Calculated properties

Crystal  Space group  Case  Functional  Remark  Result
Ti6Ni16Si7  Fm-3m  -  r2SCAN, with faces that a learned potential relaxed and DFT didn't  -  formation energy of a 5 nm particle, from slabs that a learned potential relaxed and DFT didn't -0.484 eV per atom
(13-1)-oriented ZnCd8Mg15Te8Se16 surface  P1  -  r²SCAN  -  surface energy 0.4 J/m²
NiMg4  P4/nbm  -  r²SCAN  -  density 2.55 g/cm³; energy above competing phases 131 meV/atom; cohesive energy 2.24 eV/atom; states at Fermi level 0.31 per eV per atom
Zn4HgSe4S  Imm2  -  r²SCAN  -  volume 23 Å³ per atom
Ge5SeS4  P21/c  -  HSE06  -  calculated least direct gap 1.60 eV; calculated band gap with spin-orbit coupling 1.59 eV
Ti3ScO  Pm-3m  -  r²SCAN  -  formation energy -1.1 eV per atom
AlPtGe  F-43m  -  r²SCAN  -  volume 17 Å³ per atom
CaRh6As4  P-6m2  (30-31) surface  r²SCAN  -  surface energy 1.4 J/m²
Al15Mg2Ca2  R-3m  -  r²SCAN  -  density 2.48 g/cm³; energy above competing phases 19 meV/atom; cohesive energy 3.33 eV/atom; states at Fermi level 0.35 per eV per atom
columbite-type magnesium metavanadate  -  -  HSE06  -  calculated least direct gap 3.61 eV
NiMg3O4  Pm-3m  -  r²SCAN  -  net magnetic moment 0.0 μB per atom
inverse trirutile Cr2WO6  P42/mnm  (110) surface, against: TiO2  r2SCAN+rVV10  -  semilocal ionisation energy 6.72 eV; semilocal electron affinity 5.55 eV
(001)-oriented In5Co2Zr4 surface  P2/m  non-spin-polarized  PBEsol  -  surface energy 1.3 J/m²
Zr4N  Cmce  Se_i  r²SCAN  -  binding energy of one added Se atom 1.53 eV; volume that one added Se atom takes up 22.0 Å³; change of the cell's net moment with one Se atom added 0.00 μB
RbLaO2  R-3m  -  r²SCAN  -  shear modulus 37 GPa; Young's modulus 94 GPa
InCuO3  R3m  -  r²SCAN  -  density 6.67 g/cm³; energy above competing phases 85 meV/atom; cohesive energy 4.12 eV/atom; states at Fermi level 0.34 per eV per atom
NiSnSe  P213  -  r²SCAN  -  volume 19 Å³ per atom
luzonite AlGa3As4  P-43m  -  DD-r2SCANH with spin-orbit coupling  -  excess of the least direct gap over the band gap by DD-r2SCANH 0.00 eV
Ta2Ba4O9  P63/m  -  SCAN  -  formation energy -3.2 eV per atom
orthorhombic perovskite LuNdO3  -  -  HSE06  4f levels left out  calculated band gap 6.2 eV
(411)-oriented Ir4Ca3Ge4 surface  I-43m  -  r²SCAN  -  surface energy 1.4 J/m²
Ca2Hf7O16  R-3  (11-26) surface  r²SCAN  -  surface energy 1.3 J/m²
(101)-oriented Sn2HgMgAs4 surface  I-4  -  r2SCAN+rVV10  may be polar  surface energy 0.7 J/m²
2H-silicon carbide  P63mc  O_Si  the study of a defect in HSE06 (with r2SCAN's lattice and size correction)  -  defect's donor level by HSE06, below the conduction-band bottom 1.86 eV; defect's acceptor level by HSE06, above the valence-band top 1.30 eV; defect's deepest level by HSE06, from the nearer band edge 1.30 eV